Formula	Case	Theory	Remark	Integrated s spin density within the atom's PAW sphere [electrons]	p-electron spin moment of the atom within its PAW sphere [electrons]
amorphous InGaZnO4 of low density (5.53 g/cm³)	O atom (neighbours Zn at 1.87 Å (which has 3 O), Zn at 2.02 Å (4 O), In at 2.13 Å (6 O); 2.38 Å from the defect) with the most spin in its sphere at interstitial H (charge 0; as H on metal; nearest metals Zn at 1.7 Å, Zn at 1.8 Å, Ga at 2.6 Å, Ga at 3.3 Å and Zn at 3.3 Å)	LAK on r2SCAN geometries	a learned potential made the glass; this form is never the stable one in HSE06	0.008	0.270